Formula & Space group & Case & Theory & Remark & Result \\
\hline
atomic nitrogen on Ru(0001) & - & 1.7 N/nm², most stable site & rev-vdW-DF2 & this method missed its lab check on pure metals & adsorption energy of N relative to gas-phase NH3 − 3/2 H2 (negative = exothermic) -0.38 eV \\
α-quartz SiO2 & P3221 & F on O's site next to Mg on Si's site, charge 0, spin 1/2, about C1 symmetry, nucleus: Mg with 3 O at 1.82 to 1.99 Å and 1 F at 1.95 Å, part of the defect, 1.99 Å from the atom with the most spin & r2SCAN on HSE06 geometries & HSE06, which gave the structure, may spread the hole too far; the isotropic part lacks core polarization & A_iso(²⁵Mg) 3.70 MHz; dipolar hyperfine constant b(²⁵Mg) with A∥ = a + 2b -0.18 MHz \\
the gas-phase dissociative ionization e⁻ + CF3Cl → CF3 + Cl⁺ + 2 e⁻ & - & - & ωB97M-V//ωB97X-D3(BJ) & - & thermochemical threshold E_th(0 K) 16.76 eV \\
homogeneous gas reaction WO2Cl2 + HCHO → W(HCOO)(OH)Cl2 (addition route) & - & - & PBE0-D3(BJ)//ωB97X-D3(BJ) & not checked against measurements; strong spin-orbit coupling is left out & H(products) − H(reactants) at 298 K 26.7 kJ/mol \\
dissociative electron attachment to gas-phase Al(OAc) giving Al⁻ + OAc & - & - & r2SCAN-D4//ωB97X-D3(BJ) & not checked against measurements & thermochemical threshold E_th(0 K) 4.39 eV \\
near-interface Si dangling bond with two C and one N back-bonds at nitrided SiO2 on 4H-SiC(11-20) & - & 0.6 Å into the 4H-SiC from interface 1, total charge 0, reaction: Si• + HF → Si-F + H & r2SCAN+rVV10 & one path at one site in one model; the products have a lower arrangement; not checked against measurements & reverse barrier 1.12 eV; reaction energy (negative = exothermic) -0.39 eV \\
amorphous multicomponent oxide with In, Ga and Zn cations in a mole ratio of 3:1:2 & - & O atom (neighbours Ga at 1.90 Å (which has 4 O), Zn at 1.98 Å (4 O), In at 2.13 Å (5 O); 1.72 Å from the defect) at an O vacancy (charge +2; the missing O was bonded to 3 In and 1 Ga; nearest metals Ga at 2.2 Å, In at 2.3 Å, In at 2.4 Å, In at 2.5 Å and Zn at 3.2 Å) & r2SCAN & not checked against measurements; a learned potential made the glass; without the cell's charged background, about 0.2 eV higher per unit of positive charge; with the core hole its sign may differ & ΔE_B(O 1s, initial state) with respect to the pristine-film O average 1.05 eV; ΔE_B(O 1s, initial state) with respect to the same site in the defect-free cell 0.92 eV \\
gaseous AlH3(thf)⁺ & - & doublet, cation of: trihydrido(tetrahydrofuran)aluminium & ωB97X-D3(BJ) & - & highest Hirshfeld spin population ρ_spin of an individual monatomic H ligand on the central Al 0.34; Hirshfeld spin population on the tetrahydrofuran ligand 0.02 \\
polar Pca2₁ Hf0.5Zr0.5O2 containing Sc on 6.25% of cation sites together with compensating O-site vacancies on 1.56% of O sites & - & at zero stress, one Hf15Zr15Sc2O63 SQS realization, spatially uniform switching, roles of polar and spacer layers exchanged & r2SCAN & not checked against measurements; another path to the same state is lower & activation barrier for ferroelectric switching 78.7 meV per formula unit \\
Ti segregant at the Σ3 (112)[1-10] STGB in bcc Mo & - & areal solute density 1/0.73 nm⁻² & RPBE & only its sign in r2SCAN was checked against measurements & Rice-Wang ΔW_sep per solute, most favorable free-surface site on either side of the fracture (< 0 embrittling) -0.13 eV \\
2×1 reconstruction of Si(100) with one OH and one H coadsorbed on each dimer and OH at the same end of every dimer in a row & - & reaction O-[C3H9Si]* + MoO2Cl2 → O-MoOCl2(O[C3H9Si])* at a full inhibitor layer of (dimethylamino)trimethylsilane (bound by SiMe3(NMe2) + H* → SiC3H9* + C2H7N; 3.4 per nm²), 1.18 nm² slab cell, gas phase at 10 Pa & transition-state theory on HSE06-D3(BJ)//r2SCAN+rVV10 & not checked against measurements; with estimated vibrations & Arrhenius activation energy at 400 °C, relative to the adsorbed state 2.57 eV; log10 of the forward rate constant from the adsorbed state (s⁻¹) at 400 °C -7.4; decadic logarithm of the reverse reaction rate constant, k in s⁻¹, at 400 °C 0.0; log10 of the gross forward rate per site in s⁻¹ at 400 °C, not corrected for the reverse reaction -17.7 \\
molybdenum cluster (n = 3) on a bare monoclinic-phase HfO2(-111) substrate & - & lowest-energy structure found, unreacted with the surface & PBEsol & the same calculation in r2SCAN+rVV10 missed its lab check; a much lower form may have been missed; rests on an intact structure that is metastable against reacting with the surface; the flat form isn't level & binding energy per atom relative to isolated adatoms (positive = bound) 2.76 eV; detachment energy of one atom to an isolated adatom 3.65 eV \\
near-interface V_O, a-Al2O3 on bixbyite In2O3(001) & - & 0.0 Å into the bixbyite In2O3 from interface 1, total charge 0, reaction: the O vacancy + H2 → 2 H on its cations & r2SCAN+rVV10 + transition-state theory with a kT/h prefactor & one path at one site in one model; not checked against measurements & log10(k_forward [s⁻¹]), ZPE included, at 125 °C 3.4; log10(k_forward [s⁻¹]), ZPE included, at 400 °C 7.5; log10 k_−1 (k_−1 in s⁻¹, reverse step, ZPE-corrected) at 125 °C 2.0; log10 k_−1 (k_−1 in s⁻¹, reverse step, ZPE-corrected) at 400 °C 6.7 \\
a 4-atom Pt cluster on bare TaC(100) & - & unreacted with the surface & r2SCAN+rVV10 & this method missed its lab check & energy of the heaped or upright form less the flat-lying form 0.03 eV \\
one Mo atom on free-standing pristine monolayer 1H-MoTe2 & - & where it lands & r2SCAN+rVV10 & this method missed its lab check & vertical distance from the sheet midplane 3.69 Å \\
isolated Cu_ad on θ-TaN(0001) (clean, Ta termination) & - & - & RPBE & the same calculation in r2SCAN+rVV10 missed its lab check on metal adatoms & adsorption energy relative to the free atom (negative = bound) -3.299 eV \\